Calculated properties

formula & case & method & remark & result \\
\hline
InLaO3/GaN heterojunction & - & r²SCAN & a learned potential made the glass & insulator density 6.370 g/cm³; insulator's optical permittivity 4.202 \\
In(101) on BaF2(110) (fluorite structure) & - & r²SCAN+rVV10 & this method failed a lab check: a work of adhesion's change between two substrates & work of separation 0.34 J/m²; work of adhesion (at most twice the metal's surface energy) 0.34 J/m²; contact angle 110 degrees \\
Au(111) on top of Pd2Ge(11-21) & - & r²SCAN+rVV10 & - & work of separation 2.20 J/m²; shortest distance across 2.57 Å; contact potential 0.41 eV \\
R-3m PdCoO2(01-12) on P-4m2 InGaAs2(100) [zincblende (110)] & - & r²SCAN+rVV10 & this method failed a lab check: work of separation & work of separation 1.36 J/m² \\
Bi on the shared Ge/Si sublattice at the interface of PtSi(110) with Si0.5Ge0.5(111) & 1.25×10¹⁴ per cm² & r²SCAN & a lone dopant may differ; an idealized interface; this method failed its lab check & energy relative to the main interface site (in place of Si, in the interior of Si0.5Ge0.5) 1.12 eV; energy relative to the main interface site (in place of Ge, in the interior of Si0.5Ge0.5) 1.08 eV; energy relative to the main interface site (in place of Si, in the sixth atomic layer of Si0.5Ge0.5) 0.82 eV; energy relative to the main interface site (in place of Si, in the third atomic layer of Si0.5Ge0.5) 0.36 eV; energy relative to the main interface site (in place of Ge, in the second atomic layer of Si0.5Ge0.5) 0.10 eV; energy relative to the main interface site (in place of Si, in the second atomic layer of Si0.5Ge0.5) 0.07 eV \\
Cr(110) on PbF2(110) (fluorite structure) & - & r²SCAN+rVV10 & this method failed a lab check: a work of adhesion's change between two substrates & work of separation 1.49 J/m²; work of adhesion (at most twice the metal's surface energy) 1.49 J/m²; contact angle 122 degrees \\
1L InSe contacted by TiC(100) & - & r²SCAN+rVV10 with HSE06 band edges & this method failed a lab check: a barrier's change between two contacts, against spectra & electron barrier 0.51 eV; hole barrier 1.902 eV \\
NiAs(10-10) on top of GaSe(0001) [P6_3/mmc] & - & r²SCAN+rVV10 & this method failed a lab check: work of separation & work of separation 0.28 J/m² \\
TiB2(10-11) contact to InPS4(100) & - & r²SCAN+rVV10 with HSE06 band edges & this method failed a lab check: a barrier's change between two metals on one substrate & electron barrier 1.66 eV; hole barrier 1.80 eV \\
AlSb(110) with a HfB2 overlayer & - & r²SCAN with HSE06 band edges & this method failed a lab check: a barrier's change between two contacts on one III–V crystal; this method failed a lab check: a barrier's change between two nitrides or other such compounds on Si or Ge & electron barrier 0.77 eV; hole barrier 0.81 eV \\
AlGaN2(10-10) with a NiGe overlayer & - & r²SCAN & - & interface energy 1.83 J/m² \\
TiTc(100) on top of tetragonal GeO2(100) & - & r²SCAN+rVV10 & - & shortest distance across 1.82 Å; interface dipole -2.45 eV \\
1L TiS3 contacted by NiAl(110) & - & r²SCAN+rVV10 & - & unrelaxed work of separation 0.833 J/m²; spacing 2.509 Å; work function of the contact 4.881 eV; change of vacuum level on adding the sheet -0.009 eV \\
junction between Mg0.75Cd0.25S and Mg0.125Zn0.875Se on GaAs(001) & - & HSE06 + SOC & - & electron barrier from the first layer into the second -0.086 eV; hole barrier from the first layer into the second -1.201 eV; calculated first layer's gap 3.705 eV; calculated second layer's gap 2.418 eV \\
Fm-3m Au(111) on Fd-3m La2Hf2O7(110) & - & r²SCAN+rVV10 & - & shortest distance across 2.21 Å; interface dipole 1.39 eV \\
GaSb(100) deposited on InGaSb2(001) [zincblende (100)], lattice match 4 & - & HSE & not checked against measurements & valence offset (film less substrate) -0.12 eV; conduction offset (film less substrate) 0.42 eV \\